Computed values

Calculations on ScB3O6 [C2, No. 5] with r²SCAN for the defects, against the other code's G0W0 band edges yield a p-type Fermi-level pinning energy relative to the G₀W₀ valence band maximum of 1.83 eV and an n-type doping limit below the G0W0 CBM of 1.37 eV.
Calculations on ferroelectric orthorhombic ZrO2 with r²SCAN for the defects, against the other code's G0W0 band edges yield a p-type Fermi-level pinning energy relative to the G₀W₀ valence band maximum of 1.39 eV and an n-type doping limit below the G0W0 CBM of 0.06 eV.
With r²SCAN for the defects, against the other code's G0W0 band edges, we obtain for Na2GeO3 [Cmc21] a p-type Fermi-level pinning energy relative to the G₀W₀ valence band maximum of 1.83 eV and an n-type doping limit below the G0W0 CBM of -0.02 eV.
Calculations on BeSiP2 [I-42d, No. 122] with r²SCAN for the defects, against the other code's G0W0 band edges yield a p-type Fermi-level pinning energy relative to the G₀W₀ valence band maximum of 0.38 eV and an n-type doping limit below the G0W0 CBM of -0.50 eV.
With r²SCAN for the defects, against the other code's G0W0 band edges, we obtain for calcium lead oxide (Ca2PbO4) [Pbam, No. 55] a p-type Fermi-level pinning energy relative to the G₀W₀ valence band maximum of 1.53 eV and an n-type doping limit below the G0W0 CBM of -0.03 eV.
Calculations on ordered Mg0.75Zn0.25O [Pm-3m, No. 221] with r²SCAN for the defects, against the other code's G0W0 band edges yield a p-type Fermi-level pinning energy relative to the G₀W₀ valence band maximum of 0.33 eV and an n-type doping limit below the G0W0 CBM of 1.15 eV.
Calculations on tantalum vanadium oxide (TaVO5) [Pnma, No. 62] with r²SCAN for the defects, against the other code's G0W0 band edges yield a p-type Fermi-level pinning energy relative to the G₀W₀ valence band maximum of 1.69 eV and an n-type doping limit below the G0W0 CBM of -0.07 eV.
Calculations on ordered Hg0.25Zn0.75Te [Pmn21, No. 31] with r²SCAN+rVV10 for the defects, against the other code's G0W0 band edges yield a p-type Fermi-level pinning energy relative to the G₀W₀ valence band maximum of -0.08 eV and an n-type doping limit below the G0W0 CBM of 0.13 eV.
With r²SCAN for the defects, against the other code's G0W0 band edges, we obtain for gallium vanadium oxide (GaV3O9) [C2/c, No. 15] a p-type Fermi-level pinning energy relative to the G₀W₀ valence band maximum of 2.50 eV and an n-type doping limit below the G0W0 CBM of 0.56 eV.
Calculations on Cd2TeO5 [C2/c] with r²SCAN for the defects, against the other code's G0W0 band edges yield a p-type Fermi-level pinning energy relative to the G₀W₀ valence band maximum of 1.89 eV and an n-type doping limit below the G0W0 CBM of -0.72 eV.
Calculations on barium thulium oxide (BaTm2O4) [Cmcm, No. 63] with r²SCAN for the defects, against the other code's G0W0 band edges yield a p-type Fermi-level pinning energy relative to the G₀W₀ valence band maximum of 1.14 eV and an n-type doping limit below the G0W0 CBM of -0.19 eV.
Calculations on MgHf2O5 [Cmcm] with r²SCAN for the defects, against the other code's G0W0 band edges yield a p-type Fermi-level pinning energy relative to the G₀W₀ valence band maximum of 2.89 eV and an n-type doping limit below the G0W0 CBM of 0.78 eV.
With r²SCAN for the defects, against the other code's G0W0 band edges, we obtain for CaSc2O4 [Pnma] a p-type Fermi-level pinning energy relative to the G₀W₀ valence band maximum of 1.12 eV and an n-type doping limit below the G0W0 CBM of 0.37 eV.
With r²SCAN for the defects, against the other code's G0W0 band edges, we obtain for lutetium bismuth oxide (LuBiO4) [P2/c, No. 13] a p-type Fermi-level pinning energy relative to the G₀W₀ valence band maximum of 1.45 eV and an n-type doping limit below the G0W0 CBM of -0.24 eV.
With r²SCAN for the defects, against the other code's G0W0 band edges, we obtain for CaSnO3 [Pnma] a p-type Fermi-level pinning energy relative to the G₀W₀ valence band maximum of 2.01 eV and an n-type doping limit below the G0W0 CBM of -0.26 eV.
With r²SCAN for the defects, against the other code's G0W0 band edges, we obtain for zinc indium tin oxide (ZnIn2SnO6) [R3, No. 146] a p-type Fermi-level pinning energy relative to the G₀W₀ valence band maximum of 2.81 eV and an n-type doping limit below the G0W0 CBM of -0.85 eV.
Calculations on Ag2AlBO4 [I-4, No. 82] with r²SCAN for the defects, against the other code's G0W0 band edges yield a p-type Fermi-level pinning energy relative to the G₀W₀ valence band maximum of 0.30 eV and an n-type doping limit below the G0W0 CBM of 0.74 eV.
With r²SCAN for the defects, against the other code's G0W0 band edges, we obtain for TeO3 [R-3c] a p-type Fermi-level pinning energy relative to the G₀W₀ valence band maximum of 1.33 eV and an n-type doping limit below the G0W0 CBM of -1.92 eV.
With r²SCAN for the defects, against the other code's G0W0 band edges, we obtain for potassium cadmium oxide (K2Cd2O3) [P21/c, No. 14] a p-type Fermi-level pinning energy relative to the G₀W₀ valence band maximum of 1.15 eV and an n-type doping limit below the G0W0 CBM of -1.06 eV.
Calculations on CaTe3O8 [C2/c, No. 15] with r²SCAN+rVV10 for the defects, against the other code's G0W0 band edges yield a p-type Fermi-level pinning energy relative to the G₀W₀ valence band maximum of 1.28 eV and an n-type doping limit below the G0W0 CBM of 0.85 eV.
Calculations on Ruddlesden-Popper Ba2ZrO4 [I4/mmm] with r²SCAN for the defects, against the other code's G0W0 band edges yield a p-type Fermi-level pinning energy relative to the G₀W₀ valence band maximum of 1.26 eV and an n-type doping limit below the G0W0 CBM of -0.26 eV.
Calculations on Na3Ca2BiO6 [Fddd] with r²SCAN for the defects, against the other code's G0W0 band edges yield a p-type Fermi-level pinning energy relative to the G₀W₀ valence band maximum of 1.99 eV and an n-type doping limit below the G0W0 CBM of 0.54 eV.
Calculations on Ba2AuScO4 [P4/mmm] with r²SCAN for the defects, against the other code's G0W0 band edges yield a p-type Fermi-level pinning energy relative to the G₀W₀ valence band maximum of 0.89 eV and an n-type doping limit below the G0W0 CBM of 0.26 eV.
With r²SCAN for the defects, against the other code's G0W0 band edges, we obtain for calcium magnesium oxide (Ca2MgO3) [P-3m1, No. 164] a p-type Fermi-level pinning energy relative to the G₀W₀ valence band maximum of 0.90 eV and an n-type doping limit below the G0W0 CBM of 1.06 eV.